Calculated properties

transition-state theory on optB88-vdW//r2SCAN+rVV10 (no better than guessing on published processes) predicts that the initial uptake of bis(ethylcyclopentadienyl)ruthenium with no inhibitor on bare Ru(0001) versus amorphous Ta2O5 with 4.7 OH per nm² (precursor at 10 Pa) (remark: r2SCAN+rVV10 missed its lab check on sticking probabilities; first steps on ideal surfaces, not a film's selectivity; one patch of a glass that a learned potential made; the limits are for a further step that takes 1 s or no time; the slab has a lower form; this approach missed its lab check on selectivity; uptake on Ru(0001) may be too high) has a lower limit of log10 of the uptake rate on Ru(0001) over that on Ta2O5 (150 °C) of 0.0, a lower limit of log10 of the uptake rate on Ru(0001) over that on Ta2O5 (250 °C) of 0.0, a upper limit of log10 of the uptake rate on Ru(0001) over that on Ta2O5 (150 °C) of 6.9 and a upper limit of log10 of the uptake rate on Ru(0001) over that on Ta2O5 (250 °C) of 5.8.